Calculated properties

fluorite-type Ga<sub>2</sub>Pt [Fm-3m] / r2SCAN / shear elastic modulus: 23 GPa / elastic modulus: 66 GPa
Ti<sub>2</sub>Sc<sub>3</sub>K<sub>3</sub>O<sub>10</sub> [Cmcm] / r2SCAN+rVV10 / shear elastic modulus: 40 GPa / elastic modulus: 103 GPa
NiBaC<sub>2</sub> [I-4m2] / r2SCAN / shear elastic modulus: 21 GPa / elastic modulus: 57 GPa
Ir<sub>3</sub>As<sub>2</sub>P<sub>4</sub> [P2<sub>1</sub>/c] / r2SCAN / shear elastic modulus: 131 GPa / elastic modulus: 321 GPa